Computed values

Crystal	Symmetry	System	Method	Remark	PAW-sphere p spin population of the atom [electrons]
monoclinic hafnia	P2₁/c	fluorine–scandium complex (F(O)–Sc(Hf)), charge +1, spin 1/2, on the O site with 3 Hf at a mean 2.08 Å, about C1 symmetry, nucleus: O with 3 Hf at 2.04 to 2.15 Å, 2.71 Å from the atom with the most spin	HSE06 hybrid DFT	-	0.047
alpha-quartz silica	P3₂21	carbon–sodium complex (C(O)–Naᵢ), charge 0, spin 1/2, about C1 symmetry, nucleus: O with 2 Si at 1.61 to 1.62 Å, 2.8 Å from the atom with the most spin	HSE06 hybrid DFT	-	0.017
alpha-aluminum oxide	-	rhodium-on-aluminum substitution, charge -3, spin 1/2, about C1 symmetry, nucleus: O with 4 Al at 1.85 to 2.00 Å, 2.97 Å from the atom with the most spin	HSE06 hybrid DFT	this charge is never the stable one	0.010
monoclinic zirconium dioxide	P2₁/c	niobium–vacancy complex (Nb(Zr)–v(O)), charge +2, spin 1/2, on the O site with 3 Zr at a mean 2.09 Å, about C1 symmetry, nucleus: O with 1 Nb at 2.00 Å and 3 Zr at 2.19 to 2.32 Å, 2.0 Å from the atom with the most spin	HSE06 hybrid DFT	-	0.010